First-principles data

| compound | space group | functional | remark | me* [m0] |
|---|---|---|---|---|
| monoclinic Ag2Al2SSe3 | C2, monoclinic | BEEF-vdW | - | 0.17 |
| triclinic Sn2SiGeS4Se4 | P1, triclinic | DFT-LDA | doubtful: the gap is so narrow that the bands may be inverted | 0.52 |